DFT results

TaSrNO2 [P4mm], Vac_Ta^{0} defect, 30-atom cell, from the pure elements by GGA-PBEsol → formation energy 13.16 eV
SnCdPSb [I2_12_12_1], vanadium substitutional on Sn, 1 in 8 by r²SCAN+rVV10 (remark: doubtful: it includes the strain energy of another functional's geometry) → energy of substitution 0.47 eV
MoK3O3F3 [R3], S_O defect, 1 in 12 by HSE06 → cell length a 6.255 Å, lattice parameter c 15.73 Å, mean distance between the dopant and the closest atom 2.234 Å, change in cell volume per atom 2.816 %
MnIr2Ni6 intermetallic [P-1], (010) slab, 8.5 Å film by r²SCAN (remark: not the ground state) → total magnetic moment per atom 1.11 μB/atom
ruthenium cobalt gallium germanide RuCoGaGe [F-43m] by r²SCAN+rVV10 → DOS within ~0.4 eV of E_F 0.458 states/eV per atom
silver mercury tin selenide Ag2HgSnSe4 [Pmn2_1], Pb_Sn defect, 1 in 4 by HSE06 → calculated largest eigenvalue gap in the neighborhood of the Fermi level 0.311 eV, calculated HOMO-LUMO gap 0.311 eV
Au3In4 intermetallic [I-43d], Au_In^{0} defect, 28-atom cell by vdW-DF-C09 (remark: doubtful) → DOS within ~0.4 eV of E_F 0.295 states/eV per atom
MoPt2Si3 [Pmc21], Mn substituting for Pt (5-fold site), 25% Mn by TASK → DOS within ~0.4 eV of E_F 0.234 states/eV per atom, spin polarization ratio near the Fermi energy -22.81 %, net magnetic moment of the simulation cell (spin only) 3.107 μB, maximum atom-resolved spin moment 3.413 μB
Hf2CuAuZn8 intermetallic [Immm] by GGA-PBEsol → V/N 15.1 Å³ per atom
calcium manganese rhenium oxide CaMnReO8 [Cm] by rVV10 → V/N 15.2 Å³ per atom
Hf2CuZn6 intermetallic [P-3m1], (10-10) slab, 9.2 Å film by HSE12s → calculated bandgap energy 0.00 eV
Ta4Al3 intermetallic [P6/mmm], N_i^{0} defect, 28-atom cell, Al-rich by optB88-vdW (remark: doubtful: it includes the strain energy of another functional's geometry) → formation energy -1.29 eV
niobium vanadium carbide Nb4VC5 [C2/m], (110) slab, 11.8 Å film by r²SCAN+SOC (remark: doubtful: it includes the strain energy of another functional's geometry) → specific surface energy 3.12 J m-2
ordered InSe0.5S0.5 [P6_3mc], Ga_In defect (site 1 of 4), 1 in 24 by rVV10 → energy of substitution -0.14 eV
VS2N3Br2 [P-1], Va_Br^{0} defect (1-fold site), 32-atom cell by r²SCAN+D3(BJ) → mean outward displacement of first-shell atoms from the defect site 0.426 Å, largest displacement of a host atom 1.226 Å
Al2Ga2NP3 (11-20) surface [P3m1], 3.7 Å film by HSE12 → calculated smallest valence-to-conduction band gap at the same k-point 3.591 eV
strontium ruthenium oxide Sr2Ru2O7 [I4_1/amd], Se_O defect (next to 4 Sr), 1 in 28 by r²SCAN (remark: doubtful) → DOS within ~0.4 eV of E_F 0.281 states/eV per atom, spin polarization ratio near the Fermi energy -39.87 %, net magnetic moment of the simulation cell (spin only) 9.912 μB, maximum atom-resolved spin moment 1.534 μB
V6IrGa intermetallic [Pm-3], Li_Ga defect, 1 in 4 by rVV10 (remark: doubtful: it includes the strain energy of another functional's geometry) → energy of substitution 2.09 eV
beryllium mercury zinc telluride Be2HgZn3Te6 [Cm], Vac_Te^{0} defect (site 1 of 6), 36-atom cell by HSE06 → calculated largest eigenvalue gap in the neighborhood of the Fermi level 1.924 eV, calculated HOMO-LUMO gap 1.924 eV
TiPdSi [P-62m], (10-10) surface, 3.7 Å film by HSE06 → WF 4.30 eV
Pt4GaSn intermetallic [P4/mmm], Vac_Sn^{0} defect, 24-atom cell by r²SCAN → DOS within ~0.4 eV of E_F 0.396 states/eV per atom
HgZn3STe3 [Amm2], (010) surface, 12.7 Å film by HISS → calculated bandgap energy 1.29 eV
NiAs-type aluminum arsenide, Br incorporated on the As sublattice, 1 in 24 by OFR2 → DOS within ~0.4 eV of E_F 0.161 states/eV per atom
cubic CsCdCl3 [Pm-3m], neutral Cs vacancy, 40-atom cell by r²SCAN → maximum atom-resolved spin moment 0.034 μB
RhLaPF (100) surface [P4/nmm], 7.8 Å film by HSE06 (remark: doubtful: it includes the strain energy of another functional's geometry) → specific surface energy 1.01 J m-2
CaSeO4 [Cmce], N substituting for O (site 1 of 3), 1 in 16 by r²SCAN+rVV10 → energy of substitution 4.75 eV
FeCo5Ni2 intermetallic [I4/mmm], (100) slab, 5.2 Å film by WC → total magnetic moment per atom 1.65 μB/atom
ordered In0.25Ga0.75As [Amm2] by GFN1-xTB (tight binding) → V/N 25.7 Å³ per atom
Sc4RhPd2Au [R-3m] by PET-OMAD-S (machine-learned potential) → B_0 117 GPa
Sc3Au2Al3Zn intermetallic [Cm] by r²SCAN-L (remark: doubtful: it includes the strain energy of another functional's geometry) → formation energy per atom -0.60 eV/atom
NaKTeBr6 (11-20) surface [P312], 3.7 Å film by EV93 → WF 5.88 eV
Mg3V2O8 [R-3m], Nb substituting for V, 1 in 4 by DD-PBE0 → calculated largest eigenvalue gap in the neighborhood of the Fermi level 6.043 eV, calculated HOMO-LUMO gap 6.043 eV; vs lab value: undoped Mg3V2O8 (Cmce): optical gap 3.85 eV (fundamental absorption boundary, optical absorption)